First-principles data

When Mg on Si's site next to a vacancy of N in β-Si3N4 (P63/m) (in its lowest form at each charge) is calculated with HSE06 (remark: the supercell may bias an open shell's anisotropy; not checked against measurements), the E_f(strained) − E_f(unstrained) for q = -2 at EF = E_VBM, hydrostatic ΔV/V0 = -1.5% is 169 meV, the E_f(strained) − E_f(unstrained) for q = -2 at EF = E_VBM, hydrostatic ΔV/V0 = +1.5% is -184 meV, the E_form(ε_biax = -2%) − E_form(ε_biax = 0), (001) plane, q = -2, EF = EV is 240 meV, the E_form(ε_biax = +2%) − E_form(ε_biax = 0), (001) plane, q = -2, EF = EV is -418 meV, the change in defect formation energy at -1% strain under uniaxial stress along [100] for charge state -2, most favorable orientation, Fermi level at the VBM is -24 meV and the change in defect formation energy at +1% strain under uniaxial stress along [100] for charge state -2, most favorable orientation, Fermi level at the VBM is -139 meV.
When an In_Al center in theta-CuAl2 is calculated with PBEsol (remark: not checked against measurements), the ΔEf at a hydrostatic volume change ΔV/V0 = -1.5% is 76 meV, the ΔEf at a hydrostatic volume change ΔV/V0 = +1.5% is -73 meV, the change in defect formation energy at -2% biaxial strain in the (001) plane is 144 meV, the change in defect formation energy at +2% biaxial strain in the (001) plane is -128 meV, the strain-induced shift in formation energy, uniaxial stress along [100], ε = -1% is 23 meV and the strain-induced shift in formation energy, uniaxial stress along [100], ε = +1% is -22 meV.
When Ti on Hf's site next to interstitial O in HfO2 (Pca21) (in its lowest form at each charge) is calculated with HSE06 (remark: not checked against measurements), the formation energy change ΔE_form of the defect in charge state 0 for a -1.5% hydrostatic change in cell volume is 79 meV, the formation energy change ΔE_form of the defect in charge state 0 for a +1.5% hydrostatic change in cell volume is -89 meV, the E_form(ε_biax = -2%) − E_form(ε_biax = 0), (001) plane, q = 0 is -19 meV, the E_form(ε_biax = +2%) − E_form(ε_biax = 0), (001) plane, q = 0 is -75 meV, the strain-induced shift in formation energy for charge state q = 0, uniaxial stress along [100], ε = -1% is 33 meV and the strain-induced shift in formation energy for charge state q = 0, uniaxial stress along [100], ε = +1% is -44 meV.
We ran HSE06 on a Zr_Ge center in diamond-cubic Ge (global-minimum configuration found for each charge state) and found that its formation energy change ΔE_form of the defect in charge state 0 for a -1.5% hydrostatic change in cell volume is 35 meV, its formation energy change ΔE_form of the defect in charge state 0 for a +1.5% hydrostatic change in cell volume is -39 meV, its ΔEf at -2% biaxial strain in the (001) plane, lowest-energy defect orientation, q = 0 is 23 meV, its ΔEf at +2% biaxial strain in the (001) plane, lowest-energy defect orientation, q = 0 is -103 meV, its formation energy at -1% strain under [110] uniaxial stress relative to the unstrained crystal, charge state 0, energetically most favourable orientation is -43 meV and its formation energy at +1% strain under [110] uniaxial stress relative to the unstrained crystal, charge state 0, energetically most favourable orientation is -70 meV.
We ran HSE06 on an Ir_i center in 4H-SiC (global-minimum configuration found for each charge state) (remark: not checked against measurements) and found that its E_f(strained) − E_f(unstrained) for q = +1 at EF = E_VBM, hydrostatic ΔV/V0 = -1.5% is 458 meV, its E_f(strained) − E_f(unstrained) for q = +1 at EF = E_VBM, hydrostatic ΔV/V0 = +1.5% is -442 meV, its E_form(ε_biax = -2%) − E_form(ε_biax = 0), (001) plane, q = +1, EF = EV is 1151 meV, its E_form(ε_biax = +2%) − E_form(ε_biax = 0), (001) plane, q = +1, EF = EV is -904 meV, its change in defect formation energy at -1% strain under uniaxial stress along [100] for charge state +1, most favorable orientation, Fermi level at the VBM is 264 meV and its change in defect formation energy at +1% strain under uniaxial stress along [100] for charge state +1, most favorable orientation, Fermi level at the VBM is -181 meV.
When a Zn_Ge center in tetragonal GeO2 (global-minimum configuration found for each charge state) is calculated with HSE06 (remark: not checked against measurements), the E_f(strained) − E_f(unstrained) for q = -2 at EF = E_VBM, hydrostatic ΔV/V0 = -1.5% is 191 meV, the E_f(strained) − E_f(unstrained) for q = -2 at EF = E_VBM, hydrostatic ΔV/V0 = +1.5% is -188 meV, the E_form(ε_biax = -2%) − E_form(ε_biax = 0), (001) plane, q = -2, EF = EV is 341 meV, the E_form(ε_biax = +2%) − E_form(ε_biax = 0), (001) plane, q = -2, EF = EV is -284 meV, the change in defect formation energy at -1% strain under uniaxial stress along [100], charge state -2, Fermi level at the VBM is 55 meV and the change in defect formation energy at +1% strain under uniaxial stress along [100], charge state -2, Fermi level at the VBM is -33 meV.
When a Sb_Hf center in hafnon (HfSiO4) (global-minimum configuration found for each charge state) is calculated with HSE06 (remark: not checked against measurements), the E_f(strained) − E_f(unstrained) for q = +1 at EF = E_VBM, hydrostatic ΔV/V0 = -1.5% is -103 meV, the E_f(strained) − E_f(unstrained) for q = +1 at EF = E_VBM, hydrostatic ΔV/V0 = +1.5% is 98 meV, the E_form(ε_biax = -2%) − E_form(ε_biax = 0), (001) plane, q = +1, EF = EV is -274 meV, the E_form(ε_biax = +2%) − E_form(ε_biax = 0), (001) plane, q = +1, EF = EV is 230 meV, the change in defect formation energy at -1% strain under uniaxial stress along [100], charge state +1, Fermi level at the VBM is -60 meV and the change in defect formation energy at +1% strain under uniaxial stress along [100], charge state +1, Fermi level at the VBM is 58 meV.
We ran HSE06 on O on N's site next to interstitial H in wurtzite AlN (P63mc) (in its lowest form at each charge) (remark: the pair may not be bound; not checked against measurements) and found that its E_f(strained) − E_f(unstrained) for q = +2 at EF = E_VBM, hydrostatic ΔV/V0 = -1.5% is 101 meV, its E_f(strained) − E_f(unstrained) for q = +2 at EF = E_VBM, hydrostatic ΔV/V0 = +1.5% is -102 meV, its E_form(ε_biax = -2%) − E_form(ε_biax = 0), (001) plane, q = +2, EF = EV is -137 meV, its E_form(ε_biax = +2%) − E_form(ε_biax = 0), (001) plane, q = +2, EF = EV is 151 meV, its change in defect formation energy at -1% strain under uniaxial stress along [100] for charge state +2, most favorable orientation, Fermi level at the VBM is -39 meV and its change in defect formation energy at +1% strain under uniaxial stress along [100] for charge state +2, most favorable orientation, Fermi level at the VBM is 23 meV.
We ran HSE06 on Al on Ga's site next to interstitial O in β-Ga2O3 (C2/m) (in its lowest form at each charge) (remark: the supercell may bias an open shell's anisotropy; not checked against measurements) and found that its E_f(strained) − E_f(unstrained) for q = +1 at EF = E_VBM, hydrostatic ΔV/V0 = -1.5% is 104 meV, its E_f(strained) − E_f(unstrained) for q = +1 at EF = E_VBM, hydrostatic ΔV/V0 = +1.5% is -102 meV, its E_form(ε_biax = -2%) − E_form(ε_biax = 0), (001) plane, q = +1, EF = EV is 207 meV, its E_form(ε_biax = +2%) − E_form(ε_biax = 0), (001) plane, q = +1, EF = EV is -65 meV, its change in defect formation energy at -1% strain under uniaxial stress along [100], charge state +1, Fermi level at the VBM is 3 meV and its change in defect formation energy at +1% strain under uniaxial stress along [100], charge state +1, Fermi level at the VBM is 0 meV.
We ran HSE06 on the Al_C-v_C complex in cubic C (Fd-3m) (global-minimum configuration found for each charge state) and found that its E_f(strained) − E_f(unstrained) for q = -1 at EF = E_VBM, hydrostatic ΔV/V0 = -1.5% is 209 meV, its E_f(strained) − E_f(unstrained) for q = -1 at EF = E_VBM, hydrostatic ΔV/V0 = +1.5% is -212 meV, its E_f(ε) − E_f(0) for charge state q = -1 with EF at the VBM, biaxial strain ε = -2% in the (001) plane, most favorable orientation is 303 meV, its E_f(ε) − E_f(0) for charge state q = -1 with EF at the VBM, biaxial strain ε = +2% in the (001) plane, most favorable orientation is -788 meV, its change in defect formation energy at -1% strain under uniaxial stress along [110] for charge state -1, most favorable orientation, Fermi level at the VBM is -57 meV and its change in defect formation energy at +1% strain under uniaxial stress along [110] for charge state -1, most favorable orientation, Fermi level at the VBM is -313 meV.
We ran HSE06 on Ge on Al's site in zinc-blende AlAs (F-43m) (in its lowest form at each charge) (remark: not checked against measurements) and found that its formation energy change ΔE_form of the defect in charge state 0 for a -1.5% hydrostatic change in cell volume is 36 meV, its formation energy change ΔE_form of the defect in charge state 0 for a +1.5% hydrostatic change in cell volume is -37 meV, its E_form(ε_biax = -2%) − E_form(ε_biax = 0), (001) plane, q = 0 is 36 meV, its E_form(ε_biax = +2%) − E_form(ε_biax = 0), (001) plane, q = 0 is -64 meV, its strain-induced shift in formation energy for charge state q = 0, uniaxial stress along [110], ε = -1% is 8 meV and its strain-induced shift in formation energy for charge state q = 0, uniaxial stress along [110], ε = +1% is -17 meV.
We ran HSE06 on the P_Ge-v_Si complex in zinc-blende Si0.5Ge0.5 (chemically ordered alloy, most stable configuration at every charge state) (remark: not checked against measurements) and found that its formation energy change ΔE_form of the defect in charge state 0 for a -1.5% hydrostatic change in cell volume is -156 meV, its formation energy change ΔE_form of the defect in charge state 0 for a +1.5% hydrostatic change in cell volume is 131 meV, its ΔEf at -2% biaxial strain in the (001) plane, lowest-energy defect orientation, q = 0 is -517 meV, its ΔEf at +2% biaxial strain in the (001) plane, lowest-energy defect orientation, q = 0 is 95 meV, its formation energy at -1% strain under [110] uniaxial stress relative to the unstrained crystal, charge state 0, energetically most favourable orientation is -215 meV and its formation energy at +1% strain under [110] uniaxial stress relative to the unstrained crystal, charge state 0, energetically most favourable orientation is -10 meV.
We ran HSE06 on the H_i-O_i complex in baddeleyite (ZrO2) (global-minimum configuration found for each charge state) (remark: not checked against measurements) and found that its E_f(strained) − E_f(unstrained) for q = -1 at EF = E_VBM, hydrostatic ΔV/V0 = -1.5% is 90 meV, its E_f(strained) − E_f(unstrained) for q = -1 at EF = E_VBM, hydrostatic ΔV/V0 = +1.5% is -61 meV, its E_form(ε_biax = -2%) − E_form(ε_biax = 0), (001) plane, q = -1, EF = EV is 148 meV, its E_form(ε_biax = +2%) − E_form(ε_biax = 0), (001) plane, q = -1, EF = EV is -40 meV, its change in defect formation energy at -1% strain under uniaxial stress along [100], charge state -1, Fermi level at the VBM is 0 meV and its change in defect formation energy at +1% strain under uniaxial stress along [100], charge state -1, Fermi level at the VBM is 8 meV.
We ran HSE06 on Al on Si's site in ZrSiO4 (I41/amd) (in its lowest form at each charge) (remark: not checked against measurements) and found that its E_f(strained) − E_f(unstrained) for q = -1 at EF = E_VBM, hydrostatic ΔV/V0 = -1.5% is 107 meV, its E_f(strained) − E_f(unstrained) for q = -1 at EF = E_VBM, hydrostatic ΔV/V0 = +1.5% is -108 meV, its E_form(ε_biax = -2%) − E_form(ε_biax = 0), (001) plane, q = -1, EF = EV is 73 meV, its E_form(ε_biax = +2%) − E_form(ε_biax = 0), (001) plane, q = -1, EF = EV is -61 meV, its change in defect formation energy at -1% strain under uniaxial stress along [100], charge state -1, Fermi level at the VBM is 15 meV and its change in defect formation energy at +1% strain under uniaxial stress along [100], charge state -1, Fermi level at the VBM is -16 meV.
We ran PBEsol on a Cr_Sc center in L12 Al3Sc (remark: not checked against measurements) and found that its ΔEf at a hydrostatic volume change ΔV/V0 = -1.5% is -76 meV, its ΔEf at a hydrostatic volume change ΔV/V0 = +1.5% is 72 meV, its change in defect formation energy at -2% biaxial strain in the (001) plane is -185 meV, its change in defect formation energy at +2% biaxial strain in the (001) plane is 125 meV, its strain-induced shift in formation energy, uniaxial stress along [100], ε = -1% is -35 meV and its strain-induced shift in formation energy, uniaxial stress along [100], ε = +1% is 28 meV.
When a substitutional vanadium atom in diamond cubic Si (Fd-3m) (global-minimum configuration found for each charge state) is calculated with HSE06 (remark: the spin is unsure), the formation energy change ΔE_form of the defect in charge state 0 for a -1.5% hydrostatic change in cell volume is 55 meV, the formation energy change ΔE_form of the defect in charge state 0 for a +1.5% hydrostatic change in cell volume is -56 meV, the ΔEf at -2% biaxial strain in the (001) plane, lowest-energy defect orientation, q = 0 is -19 meV, the ΔEf at +2% biaxial strain in the (001) plane, lowest-energy defect orientation, q = 0 is -151 meV, the formation energy at -1% strain under [110] uniaxial stress relative to the unstrained crystal, charge state 0, energetically most favourable orientation is -2 meV and the formation energy at +1% strain under [110] uniaxial stress relative to the unstrained crystal, charge state 0, energetically most favourable orientation is -34 meV.